DFT results

DD-PBE0 on HSE06 geometries gives Y on Al's site next to interstitial N in wurtzite AlN [P63mc] (charge +2, spin 1/2, about C1 symmetry, nucleus: Al with 4 N at 1.83 to 2.00 Å, 2.49 Å from the atom with the most spin) (remark: the isotropic part lacks core polarization) a ²⁷Al Fermi contact coupling A_iso of 20.7 MHz and a ²⁷Al anisotropic hyperfine constant b (A∥ = a + 2b) of 4.60 MHz. PBEsol on HSE06 geometries predicts that the V_O–La_Al complex in alpha-Al₂O₃ [R3̄c] (charge -1, spin 1/2, about C1 symmetry, nucleus: Al with 5 O at 1.87 to 2.06 Å, 2.96 Å from the atom with the most spin) (remark: the isotropic part lacks core polarization) has a ²⁷Al Fermi contact coupling A_iso of -23.9 MHz and a ²⁷Al anisotropic hyperfine constant b (A∥ = a + 2b) of 1.51 MHz.